| formula | system | functional | closest-contact distance between adsorbate P and surface F atoms not bonded to each other [Å] | largest P-H bond length change, adsorbed minus free molecule [Å] |
|---|---|---|---|---|
| PH3 adsorbed on fluorinated rutile GeO2(110) with 5.6 terminal and 5.6 bridging F per nm² | adsorbed without dissociation, 0.93/nm² | r²SCAN+rVV10 | 3.18 | -0.005 |